Relaxed structures from a DFT study of a regular Si atom (as a self-trapping site) near the interface of Si4O5N2 on Si(001)

They can include metastable forms and reference structures, such as a clean host or a free molecule. Learned potentials proposed many of the starting structures, and made any amorphous part.

A periodic cell (H6N22O54Si154), relaxed in r2SCAN:
236
Lattice="11.5491 0 0 0 11.5491 0 -0.5436 -0.5228 28.8671" pbc="T T T"
O 10.909 7.296 0.166
O 3.299 11.326 0.307
O 0.391 11.355 0.286
Si 10.296 11.426 0.482
Si 2.209 3.547 0.635
Si 9.287 3.845 0.563
O 5.138 6.027 0.575
Si 4.57 7.542 0.638
Si 4.945 11.262 0.595
Si 5.196 3.277 0.791
Si 9.462 7.451 1.002
Si 2.27 7.588 1.004
Si 1.842 11.352 1.106
Si 9.559 1.792 1.804
O 5.557 8.076 1.821
Si 5.462 5.23 2.015
Si 1.798 5.52 2.006
Si 9.549 9.586 1.951
Si 5.485 1.46 2.117
Si 1.841 1.825 2.224
Si 9.366 5.517 2.224
Si 5.536 9.67 2.263
Si 1.815 9.424 2.367
Si 7.581 1.72 3.256
Si 11.354 1.86 3.404
Si 7.377 5.603 3.41
Si 11.401 5.555 3.413
Si 7.612 9.655 3.381
Si 3.648 5.558 3.496
Si 11.336 9.457 3.505
Si 3.7 1.723 3.621
Si 3.691 9.568 3.723
Si 7.492 3.649 4.731
Si 7.492 7.61 4.699
Si 7.58 -0.066 4.814
Si 11.353 7.496 4.802
Si 11.362 11.448 4.777
Si 3.698 3.685 4.91
Si 11.377 3.704 4.854
Si 3.699 7.514 4.864
Si 3.643 11.446 5.043
Si 9.405 7.531 6.131
Si 1.668 -0.114 6.248
Si 9.476 -0.106 6.19
Si 1.744 3.683 6.234
Si 5.642 3.672 6.216
Si 9.413 3.701 6.161
Si 1.734 7.534 6.179
Si 5.638 7.557 6.183
Si 5.657 11.426 6.221
Si 9.418 5.63 7.542
Si 1.708 9.475 7.532
Si 9.444 9.478 7.509
Si 1.723 1.78 7.612
Si 5.625 1.766 7.596
Si 9.454 1.793 7.571
Si 1.744 5.63 7.577
Si 5.649 5.627 7.555
Si 5.617 9.482 7.554
Si 3.678 1.753 8.924
Si 7.537 1.76 8.948
Si 3.697 5.635 8.919
Si 11.354 5.633 8.931
Si 3.646 9.497 8.872
Si 7.538 9.49 8.914
Si 11.357 9.485 8.906
Si 11.364 1.779 8.962
Si 7.535 5.631 8.956
Si -0.174 -0.162 10.319
Si 3.659 -0.168 10.29
Si 7.525 -0.159 10.328
Si -0.174 3.695 10.302
Si 3.685 3.678 10.265
Si 7.525 3.681 10.286
Si -0.173 7.59 10.281
Si 3.66 7.6 10.259
Si 7.533 7.585 10.29
Si 9.44 3.641 11.633
Si 1.773 3.658 11.645
Si 5.597 3.685 11.637
Si 9.465 7.612 11.644
Si 5.581 7.665 11.618
Si 1.765 -0.171 11.697
Si 5.565 -0.159 11.672
Si 9.457 -0.155 11.695
Si 1.751 7.563 11.666
Si 9.482 5.616 12.854
Si 5.531 5.698 12.853
Si 5.564 1.759 13.03
Si 1.757 5.587 12.973
Si 1.752 1.754 13.073
Si 9.447 1.755 13.079
Si 1.808 9.465 13.097
Si 5.617 9.527 13.127
Si 9.451 9.501 13.099
Si 7.511 5.779 14.044
Si -0.211 5.439 14.262
Si 3.693 5.671 14.324
Si 7.477 1.721 14.402
Si -0.145 9.424 14.424
Si -0.172 1.704 14.463
Si 3.678 1.811 14.458
Si 7.553 9.633 14.542
Si 3.718 9.465 14.551
Si 7.322 3.865 15.288
Si -0.124 7.362 15.546
Si 7.522 7.546 15.601
Si -0.154 -0.237 15.848
Si 3.609 3.807 15.77
Si 3.754 -0.095 15.853
Si -0.262 3.613 15.851
Si 3.732 7.472 15.889
Si 7.613 -0.007 16.102
Si 9.06 3.851 16.749
Si 5.626 4.433 16.82
Si 9.479 7.074 16.781
Si 5.775 6.788 16.961
Si 1.684 6.881 16.952
Si 1.781 0.179 17.082
H 1.751 1.677 17.083
Si 1.7 4.372 17.094
Si 5.568 -0.036 17.395
N 9.283 5.418 17.427
Si 9.694 -0.024 17.493
O 8.279 2.72 17.736
O 1.381 7.852 18.254
O 5.305 10.115 18.28
O 6.05 3.927 18.363
N 9.762 7.633 18.42
O 10.279 1.14 18.537
N 5.632 1.313 18.55
O 6.273 6.964 18.521
O 9.469 10.25 18.478
Si 6.905 2.568 18.624
O 1.969 3.716 18.584
Si 9.698 6.004 18.958
Si 1.867 -0.05 19.431
Si 9.369 8.939 19.42
O 11.133 5.447 19.474
O 3.402 8.662 19.642
Si 4.414 9.93 19.65
Si 1.791 8.379 19.72
N 3.556 -0.117 19.817
Si 7.129 7.056 19.896
Si 4.532 1.295 19.964
Si 10.905 1.347 20.041
N 1.086 1.495 19.998
N 7.782 8.665 20.016
O 7.534 2.312 20.087
Si 1.946 3.061 20.075
N 8.48 5.921 20.133
N 1.162 9.993 20.073
N 3.518 2.591 20.61
O 1.337 7.111 20.708
O 7.542 -0.305 20.81
Si 0.438 5.708 20.837
O 10.339 9.036 20.77
O 10.592 0.019 20.902
O 10.225 2.552 20.895
H 6.139 6.828 20.949
O 5.418 9.695 20.891
O 1.338 4.316 21.008
Si 7.026 9.737 21.098
Si 7.152 1.211 21.232
Si -0.139 10.204 21.181
N 5.482 1.348 21.429
Si 9.01 5.643 21.738
N 10.739 5.871 22.039
Si 4.446 2.546 22.119
O 8.64 4.148 22.234
Si 9.336 2.694 22.267
H 5.05 3.856 22.419
O 8.122 1.628 22.45
O 8.091 6.683 22.57
O 7.363 9.271 22.623
O 0.475 10.373 22.677
Si 7.239 7.816 23.329
O 5.647 7.443 23.359
O 3.818 2.024 23.527
O 10.262 2.478 23.562
Si 10.952 6.162 23.727
H 1.169 4.653 23.768
O 10.795 7.744 24.079
Si 0.999 10.886 24.146
O 2.521 -0.094 24.246
H 7.083 4.384 24.333
N 0.854 5.454 24.302
O 3.225 8.093 24.318
O 9.642 5.531 24.468
O 0.084 0.561 24.664
Si 4.706 7.52 24.674
Si 3.569 1.028 24.801
Si 10.51 1.678 24.945
N 7.835 7.748 24.931
N 0.876 9.485 25.116
N 7.108 4.955 25.166
O 4.915 0.281 25.333
Si 8.382 6.086 25.326
Si 10.903 8.761 25.346
O 4.598 6.034 25.357
O 9.787 9.922 25.428
Si 2.193 8.499 25.524
O 9.208 0.931 25.561
N 5.374 8.626 25.81
O 3.037 1.934 26.05
O 10.985 2.796 25.995
Si 1.345 5.543 25.956
Si 7.055 8.839 26.033
N 7.266 10.56 25.999
Si 5.726 5.149 26.156
O 1.808 7.072 26.195
Si 8.893 11.032 26.221
O 2.465 4.449 26.368
Si 5.909 -0.069 26.593
O 2.95 9.379 26.637
O 10.88 7.923 26.725
N 5.089 3.671 26.762
Si 3.396 3.256 26.962
N 0.008 5.263 27.015
N 8.867 6.161 26.95
O 6.474 1.307 27.242
Si 4.445 9.111 27.156
Si -0.398 3.627 27.361
O 6.288 6.037 27.408
Si 10.458 6.518 27.43
O 7.442 8.39 27.553
N 5.08 10.563 27.84
O 9.219 11.039 27.816
Si 6.078 2.752 27.893
Si 7.617 6.802 27.947
O 0.715 2.821 28.197
O 4.373 7.902 28.21
O 9.896 3.625 28.345
O 7.438 3.433 28.444
H 1.208 7.31 28.515
N 3.191 2.956 28.686
